DFT results

Q: What does DFT (PBEsol) give for Ge3Si3N8 (C2)?
A: The a is 9.367 Å, the b is 6.639 Å, the lattice constant c is 6.577 Å, the density ρ is 4.711 g/cm³, the average nearest-neighbour interatomic distance is 1.763 Å and the lattice angle β of the conventional cell is 134.5 °.

Task: estimate the DFT (PBEsol) result for selenium on the arsenic site (next to 2 Ge and 1 Si) in a sheet of Ge3Si3P4As2 (site fraction 1/6).
Answer: a 3.655 Å, b 20.77 Å, thickness t measured between outermost atomic centres 5.058 Å, avg. dopant–NN distance (3 neighbors) 2.449 Å and relative change in area per atom 0.444 %